Calculated properties

Formula	Space group	Functional	Remark	Result
Ba2Nd2Cu2Ti2O11	P4/mmm	r2SCAN+U	-	total mag. moment w/o 4f contribution 0.00 μB per formula unit
Er2Ni21B6	Fm-3m	r2SCAN	-	total mag. moment w/o 4f contribution 1 μB per formula unit; magnetization excluding 4f moments 0.040 T; percent spin polarization at the Fermi level excluding 4f moments -12
SmCoGe	Pnma	r2SCAN	-	total mag. moment w/o 4f contribution 0.00 μB per formula unit
CsErVBr6	P312	r2SCAN+U+rVV10	-	total mag. moment w/o 4f contribution 3 μB per formula unit; magnetization excluding 4f moments 0.10 T
Tm2Co3Si5	C2/c	r2SCAN	-	total mag. moment w/o 4f contribution 0.63 μB per formula unit; magnetization excluding 4f moments 0.051 T; percent spin polarization at the Fermi level excluding 4f moments -2
Cs3Er2NpS6	C2/m	r2SCAN+rVV10	-	total mag. moment w/o 4f contribution 0.00 μB per formula unit
CsPmMnBr6	P312	r2SCAN+U+rVV10	-	total mag. moment w/o 4f contribution 5 μB per formula unit; magnetization excluding 4f moments 0.16 T
Ba4TbPd3O12	C2/m	r2SCAN	4f levels left out	total mag. moment w/o 4f contribution 0.99 μB per formula unit; magnetization excluding 4f moments 0.039 T; percent spin polarization at the Fermi level excluding 4f moments -76
Pr2Cu2O5	Pbam	r2SCAN	-	total mag. moment w/o 4f contribution 0.00 μB per formula unit
Rb4DyU3S8	R-3m	r2SCAN+rVV10	4f levels left out	total mag. moment w/o 4f contribution 9 μB per formula unit; magnetization excluding 4f moments 0.23 T; percent spin polarization at the Fermi level excluding 4f moments 100
Cs2Sm2USe6	C2/m	r2SCAN+rVV10	-	total mag. moment w/o 4f contribution 0.00 μB per formula unit